Task: estimate the HISS result for a Ge dangling bond (backed by two Ge and one Si) with added OH near the interface of SiO2 on relaxed Si0.25Ge0.75(001) (z = 0.5 Å into Si$_{0.25}$Ge$_{0.75}$, with z = 0 at interface 2) (remark: one site in one model; one charge is only metastable; a lower structure may be missing; the passivant doesn't stay bonded at the defect; the defect moves or rebonds away from this site; its rebonding leaves an atom further out short of a bond; the same calculation in HSE06 missed its lab check).
Answer: thermodynamic charge transition level ε(0/-2) referenced to the Si$_{0.25}$Ge$_{0.75}$ valence band maximum 1.32 eV